Simulation summary

ZnAl4Sb4S (R3m), shear strain of +3.38% between the [0001] and [1-100] directions
functional: GGA-PBEsol
remark: without LO-TO splitting
top optical phonon: 429 cm⁻¹